## Lu₆TaO₁₂ [R3̄], under biaxial strain of -3% in the (0001) plane
DFT (PBEsol) results
electronic density of states near the Fermi level (within about 0.4 eV): 0.424 states/eV per atom
strain energy: 26.59 meV/atom
mean biaxial stress (tension positive): -11.39 GPa

## Cu₃SeF₈ [C222], same cell size and shape as Cu₃TeF₈
PBEsol+DMFT results
largest long-lived d-shell local moment in the paramagnetic state: 0.000 Bohr magnetons
largest instantaneous d-shell moment m_inst: 0.086 Bohr magnetons
QP mass enhancement: 1.000